Computed values

[DFT (r2SCAN)] a-Hf0.68Al0.17Y0.15Ox (remark: a learned potential made the glass): εs = 16.8
[DFT (r2SCAN)] a-In0.31Ga0.27Si0.27Ge0.15Ox (remark: a learned potential made the glass): εs = 10.1
[DFT (r2SCAN)] a-Ga–Sb–Te (14 at.% Ga, 25 at.% Sb and 61 at.% Te) (remark: a learned potential made the glass): εs = 31.1
[DFT (r2SCAN)] a-Zr0.62La0.22Ti0.16Ox (remark: a learned potential made the glass): εs = 25.5
[DFT (r2SCAN)] amorphous Al41Y38Hf21 oxide (remark: a learned potential made the glass): εs = 14.7
[DFT (r2SCAN)] a-Si-Al-Y-O-N (cation ratio Si:Al:Y = 75:19:6, N/(N+O) = 0.65) (remark: a learned potential made the glass): εs = 8.59
[DFT (r2SCAN)] a-Si0.68P0.21Ba0.06Na0.05Ox (remark: a learned potential made the glass): εs = 4.66
[DFT (r2SCAN)] amorphous Zr48Al29Ta23 oxide (remark: a learned potential made the glass): εs = 17.6
[DFT (r2SCAN)] a-GeSiTeOx (Ge:Si:Te = 27:23:50) (remark: a learned potential made the glass): εs = 11.7
[DFT (r2SCAN)] amorphous Ta51Hf19Si16Sr14 oxide (remark: a learned potential made the glass): εs = 13.9
[DFT (r2SCAN)] a-Al0.53Hf0.29Si0.18Ox (remark: a learned potential made the glass): εs = 10.8
[DFT (r2SCAN)] a-Ti0.69La0.31Ox (remark: a learned potential made the glass): εs = 28.0
[DFT (r2SCAN)] a-GeTiSiOx (Ge:Ti:Si = 44:37:19) (remark: a learned potential made the glass): εs = 8.23
[DFT (r2SCAN)] amorphous Ge43As27Te16Se14 (remark: a learned potential made the glass): εs = 23.4
[DFT (r2SCAN)] amorphous Si91Zr9 oxynitride with 7% N (remark: a learned potential made the glass): εs = 4.69
[DFT (r2SCAN)] a-Sn–Ge–Te–Se (6 at.% Sn, 28 at.% Ge, 45 at.% Te and 21 at.% Se) (remark: a learned potential made the glass): εs = 24.7
[DFT (r2SCAN)] a-SiZrOx (Si:Zr = 50:50) (remark: a learned potential made the glass): εs = 10.3
[DFT (r2SCAN)] a-Ta0.59La0.41Ox (remark: a learned potential made the glass): εs = 19.9
[DFT (r2SCAN)] amorphous Zr73Y27 oxynitride with 24% N (remark: a learned potential made the glass): εs = 23.1
[DFT (r2SCAN)] a-Ta0.52Ba0.19Ti0.17Zr0.12Ox (remark: a learned potential made the glass): εs = 18.6
[DFT (r2SCAN)] a-SnSiWOx (Sn:Si:W = 80:12:8) (remark: a learned potential made the glass): εs = 13.9
[DFT (r2SCAN)] amorphous Hf62Ta27Zr11 oxide (remark: a learned potential made the glass): εs = 21.3
[DFT (r2SCAN)] a-Si0.5La0.29Ti0.21Ox (remark: a learned potential made the glass): εs = 13.1
[DFT (r2SCAN)] a-Hf-Al-O-N (cation ratio Hf:Al = 85:15, N/(N+O) = 0.13) (remark: a learned potential made the glass): εs = 20.7
[DFT (r2SCAN)] a-SiNH (atomic ratio Si:N:H = 45:7:48, 2.091 g/cm3) (remark: a learned potential made the glass): εs = 10.5
[DFT (r2SCAN)] a-La0.45Si0.35Al0.2Ox (remark: a learned potential made the glass): εs = 14.7
[DFT (r2SCAN)] a-Si0.52Al0.28Ge0.2Ox (remark: a learned potential made the glass): εs = 4.96
[DFT (r2SCAN)] amorphous Si62Al28Mg10 oxide (remark: a learned potential made the glass): εs = 5.71
[DFT (r2SCAN)] a-TaScOx (Ta:Sc = 76:24) (remark: a learned potential made the glass): εs = 21.5
[DFT (r2SCAN)] a-Hf0.61Sc0.28Ta0.11Ox (remark: a learned potential made the glass): εs = 19.6
[DFT (r2SCAN)] a-Si-La-O-N (cation ratio Si:La = 89:11, N/(N+O) = 0.65) (remark: a learned potential made the glass): εs = 8.96
[DFT (r2SCAN)] a-HfZrSiOx (Hf:Zr:Si = 45:35:20) (remark: a learned potential made the glass): εs = 17.6